First-principles data

LDA gives a Ge dopant on an As site (next to 1 B) in Al₂BAs₃ (space group P3m1) (1 out of 12) (remark: doubtful: it includes the strain energy of another functional's geometry) a substitution energy E_sub of 1.36 eV.